{"formula": "gas-phase ligand exchange Cu(acac)2 + AlH(CH3)2 → CuH(acac) + Al(acac)(CH3)2", "case": "acac: acetylacetonate", "xc": "PW6B95-D3(BJ)//ωB97X-D3(BJ)", "remark": "not checked against measurements", "transition-state enthalpy at 298 K (relative to the separated reactants, doublet path, step 1 of 2) [kJ/mol]": -104.9}
{"formula": "amorphous phase of Si2N2O", "case": "reaction Si-N + HF → Si-F + H-N of one molecule with one Si-N bond, single representative site, initially r(Si–N) = 1.75 Å, 4 N on the attacked Si, 3 Si on the leaving N, angles to the bond 109°/121°, transition state", "xc": "r2SCAN+rVV10", "remark": "a learned potential made the glass; the attacked bond doesn't fully break", "imaginary wavenumber with the rest of the glass held still [cm-1]": 868, "distance from the attacked Si to the leaving N [Å]": 1.85, "distance from the attacked Si to the molecule's F [Å]": 2.03, "distance from the molecule's F to the transferred H [Å]": 1.11, "distance from the leaving N to the transferred H [Å]": 1.41}
{"formula": "bare Ir(111)", "case": "surface Ir atom (bonded to 9 Ir, and to Co of the adsorbate; 0.1 Å above the adsorbate-free surface's top heavy atom) beside intact adsorbed CoCp2, coverage 0.98 per nm²", "xc": "r2SCAN on r2SCAN+rVV10 geometries", "remark": "partly dissociated, with a bond stretched by over 18%", "Bader charge of Ir (ground state) [e]": -0.10, "Bader charge of Ir (with the core hole, counting its charge) [e]": -0.26}
{"formula": "a-InZnO (In:Zn = 1:1)", "case": "O atom (bonded to 1 In and 3 Zn; 3.68 Å from the defect) at interstitial H (charge +1; as a hydroxyl; nearest metals Zn at 2.2 Å, Zn at 2.3 Å, In at 2.4 Å, Zn at 2.8 Å and In at 2.9 Å)", "xc": "HSE06 on r2SCAN geometries", "remark": "such values missed their lab check; a learned potential made the glass", "quadrupole coupling C_Q of ¹⁷O [MHz]": 3.38}